DFT results

GGA-PBEsol gives CoNiCu4 (Cm) a minimum interatomic distance of 2.407 angstrom. r2SCAN+rVV10 gives a Cu substitutional on Be (Cu_Be) in ordered BeCl1.5I0.5 (Cm) (substitution level 1/12) a net μ_spin per cell of 1 Bohr magnetons and a maximum spin magnetic moment on a single atom of 0.504 Bohr magnetons. r²SCAN predicts that a Sn substitutional on P (Sn_P) (site 3 of 3) in ordered Ga0.6Al0.4P (C2) (substitution level 1/15) has an energy of substitution of 2.85 eV. GGA-PBEsol gives a neutral Se antisite on the Te site (Se_Te) (next to 3 Pb and 3 Sn) in Pb2SnSeTe2 (P3m1) (supercell of 24 atoms) a calculated E_gap (HOMO-LUMO) of 0.042 eV. GGA-PBEsol predicts that the (100) surface plane of Cs2PdS2 (Cmc21) (3.7 Å slab) has an electron affinity (EA) of 2.87 eV. GGA-PBEsol gives a neutral missing In atom (v_In) in In4N2PAs (P-42m) (32-atom host supercell, chemical potentials taken from the elemental phases) a formation enthalpy of 2.65 eV. r2SCAN+D3(BJ) predicts that a sheet of In2Sb4Te9 (Cm) (1 layer) has a reciprocal of the direction-averaged inverse hole effective mass of 0.310 m_e. HSE gives the (100) surface of SnGe4Si (I-4m2) (6.1 Å film, hydrogen-capped) a film thickness t between the outermost non-hydrogen atom centers of 4.161 angstrom and a d_min (non-H atoms only) of 2.393 angstrom.